r2SCAN run on monoclinic scandium sesquioxide finished: maximum phonon wavenumber = 738 cm-1, highest zone-center longitudinal optical phonon frequency = 738 cm-1, phonon band centre = 370 cm-1, Debye temperature Θ_D based on the mean phonon frequency ⟨ω⟩ = 710 K, largest phonon band gap = 0 cm-1, zero-point energy (ZPE) = 68.9 meV per atom
r2SCAN run on Ag1 Cu1 P1 S4 (I4̄) finished: maximum phonon wavenumber = 543 cm-1, phonon band centre = 225 cm-1, Debye temperature Θ_D based on the mean phonon frequency ⟨ω⟩ = 433 K, largest phonon band gap = 78 cm-1, zero-point energy (ZPE) = 41.9 meV per atom, isochoric specific heat capacity (298 K) = 0.464 J g⁻¹ K⁻¹
r2SCAN run on Mg2CrN3 (Cmc21) (remark: may be too low, without LO-TO splitting) finished: maximum phonon wavenumber = 905 cm-1
r2SCAN run on scandium platinum silicide (ScPt₂Si) (Cmcm) finished: maximum phonon wavenumber = 403 cm-1, phonon band centre = 187 cm-1, Debye temperature Θ_D based on the mean phonon frequency ⟨ω⟩ = 359 K, largest phonon band gap = 64 cm-1, zero-point energy (ZPE) = 34.8 meV per atom, isochoric specific heat capacity (298 K) = 0.198 J g⁻¹ K⁻¹
r2SCAN+U run on Cu1 Mn1 O8 P2 (P2₁/m) (remark: may be too low, without LO-TO splitting) finished: maximum phonon wavenumber = 1109 cm-1
r2SCAN+rVV10 run on gallium selenide (GaSe₂) (P1) finished: maximum phonon wavenumber = 304 cm-1, highest zone-center longitudinal optical phonon frequency = 304 cm-1, phonon band centre = 154 cm-1, Debye temperature Θ_D based on the mean phonon frequency ⟨ω⟩ = 295 K, largest phonon band gap = 30 cm-1, zero-point energy (ZPE) = 28.6 meV per atom
r2SCAN+rVV10 run on ordered CuIn₀.₅Ga₀.₅Te₂ (I4̄) finished: maximum phonon wavenumber = 208 cm-1, highest zone-center longitudinal optical phonon frequency = 207 cm-1, phonon band centre = 125 cm-1, Debye temperature Θ_D based on the mean phonon frequency ⟨ω⟩ = 240 K, largest phonon band gap = 0 cm-1, zero-point energy (ZPE) = 23.3 meV per atom
r2SCAN+U run on zinc molybdenum fluoride (ZnMoF₆) (R3̄) finished: maximum phonon wavenumber = 672 cm-1, highest zone-center longitudinal optical phonon frequency = 664 cm-1, phonon band centre = 267 cm-1, Debye temperature Θ_D based on the mean phonon frequency ⟨ω⟩ = 512 K, largest phonon band gap = 0 cm-1, zero-point energy (ZPE) = 49.6 meV per atom
r2SCAN run on copper zinc manganese selenide (CuZn₂MnSe₄) (I4̄2m) finished: maximum phonon wavenumber = 243 cm-1, phonon band centre = 149 cm-1, Debye temperature Θ_D based on the mean phonon frequency ⟨ω⟩ = 286 K, largest phonon band gap = 13 cm-1, zero-point energy (ZPE) = 27.7 meV per atom, isochoric specific heat capacity (298 K) = 0.336 J g⁻¹ K⁻¹
r2SCAN run on rhodium telluride (Rh₃Te₄) (C2/m) finished: maximum phonon wavenumber = 193 cm-1, phonon band centre = 129 cm-1, Debye temperature Θ_D based on the mean phonon frequency ⟨ω⟩ = 247 K, largest phonon band gap = 0 cm-1, zero-point energy (ZPE) = 24.0 meV per atom, isochoric specific heat capacity (298 K) = 0.206 J g⁻¹ K⁻¹
r2SCAN run on indium tantalum oxide (InTa₇O₁₉) (P6̄c2) finished: maximum phonon wavenumber = 996 cm-1, phonon band centre = 372 cm-1, Debye temperature Θ_D based on the mean phonon frequency ⟨ω⟩ = 714 K, largest phonon band gap = 53 cm-1, zero-point energy (ZPE) = 69.2 meV per atom, isochoric specific heat capacity (298 K) = 0.300 J g⁻¹ K⁻¹
r2SCAN+U run on barium indium chromium fluoride (BaInCrF₆) (P3m1) finished: maximum phonon wavenumber = 577 cm-1, highest zone-center longitudinal optical phonon frequency = 577 cm-1, phonon band centre = 230 cm-1, Debye temperature Θ_D based on the mean phonon frequency ⟨ω⟩ = 441 K, largest phonon band gap = 93 cm-1, zero-point energy (ZPE) = 42.8 meV per atom
r2SCAN run on B2 Na2 S5 (Pnma) finished: maximum phonon wavenumber = 982 cm-1, phonon band centre = 309 cm-1, Debye temperature Θ_D based on the mean phonon frequency ⟨ω⟩ = 593 K, largest phonon band gap = 317 cm-1, zero-point energy (ZPE) = 57.5 meV per atom, isochoric specific heat capacity (298 K) = 0.789 J g⁻¹ K⁻¹
r2SCAN+rVV10 run on GaS (gallium monosulfide) (C2/m) finished: maximum phonon wavenumber = 378 cm-1, phonon band centre = 219 cm-1, Debye temperature Θ_D based on the mean phonon frequency ⟨ω⟩ = 420 K, largest phonon band gap = 34 cm-1, zero-point energy (ZPE) = 40.8 meV per atom, isochoric specific heat capacity (298 K) = 0.440 J g⁻¹ K⁻¹ [experiment: GaS (hexagonal, P63/mmc): Debye temperature = 215 K]
r2SCAN+rVV10 run on barium bismuth iron sulfide (Ba₂BiFeS₅) (Pnma) finished: maximum phonon wavenumber = 400 cm-1, highest zone-center longitudinal optical phonon frequency = 400 cm-1, phonon band centre = 168 cm-1, Debye temperature Θ_D based on the mean phonon frequency ⟨ω⟩ = 323 K, largest phonon band gap = 36 cm-1, zero-point energy (ZPE) = 31.3 meV per atom
r2SCAN run on Al1 Ba4 O8 Sb1 (Cmmm) finished: maximum phonon wavenumber = 687 cm-1, phonon band centre = 290 cm-1, Debye temperature Θ_D based on the mean phonon frequency ⟨ω⟩ = 556 K, largest phonon band gap = 0 cm-1, zero-point energy (ZPE) = 53.9 meV per atom, isochoric specific heat capacity (298 K) = 0.350 J g⁻¹ K⁻¹